crystal  symmetry  case  functional  remark  shortest Sr-O distance (among the unstrained crystal's neighbours, at the highest stress) [Å]  longest Sr-O distance (among the unstrained crystal's neighbours, at the highest stress) [Å]  shortest Ti-O distance (among the unstrained crystal's neighbours, at the highest stress) [Å]  longest Ti-O distance (among the unstrained crystal's neighbours, at the highest stress) [Å]
SrTiO3  No. 221  cubic perovskite structure, in shear on (001) along [110], other stresses relaxed  r2SCAN meta-GGA  in r2SCAN the structure is unstable, or nearly so, even before it's strained  2.63  3.25  1.9  2.27